Simulation summary

tetragonal AuMg (space group I41/amd) by DFT-r2SCAN -> energy of formation -0.53 eV/atom
tetragonal F7Pd2V (space group P42/mnm) by r²SCAN+U -> energy of formation -2.04 eV/atom